Calculated properties

We ran r2SCAN on the B₂CNi₂Tb (110) surface (#139) (spin-restricted) and found that its work function Φ is 3.72 eV.
We ran r2SCAN on the (331) surface of Th (Fm-3m) and found that its work function Φ is 3.11 eV. As measured, Th (Fm-3m) has a work function of 3.35 eV (outgassed surface, thermionic emission).
We ran r2SCAN on the Hf₃Sn₂ (201) surface (#127) and found that its work function Φ is 4.45 eV.
When the CaGa₅ (21-30) surface (#191) is calculated with LDA, the work function Φ is 4.12 eV.
We ran r²SCAN+rVV10 on the (331) surface of TiMoRe2 (Fm-3m) and found that its work function Φ is 4.46 eV.
We ran r2SCAN on the (01-12) surface of Ti5Al2CN2 (R-3m) and found that its work function Φ is 3.81 eV.
We ran r2SCAN on the DyGa₂Ni (170) surface (#63) (spin-restricted) and found that its work function Φ is 3.33 eV.
When the GaS₂Sc₄ (012) surface (#63) is calculated with r2SCAN, the work function Φ is 3.81 eV.
We ran r2SCAN on the CHo₃O₂ (10-1) surface (#15) and found that its work function Φ is 2.27 eV.
We ran r2SCAN on the Pt₈V (110) surface (#139) and found that its work function Φ is 5.44 eV.
When the Al₄Fe₅Si (31-1) surface (#12) is calculated with r2SCAN, the work function Φ is 4.63 eV.
When the CPbZr₃ (010) surface (#63) is calculated with r2SCAN, the work function Φ is 4.32 eV.
When the BaIn (010) surface (#63) is calculated with r2SCAN, the work function Φ is 2.14 eV.
When the (221) surface of Ba3Ge5 (Cmcm) is calculated with LDA, the work function Φ is 2.64 eV.
We ran PBEsol on the N₃Y₂Zr₂ (31-1) surface (#12) and found that its work function Φ is 2.99 eV.
We ran r2SCAN on the L12 Ir₃Pa (221) surface and found that its work function Φ is 4.00 eV.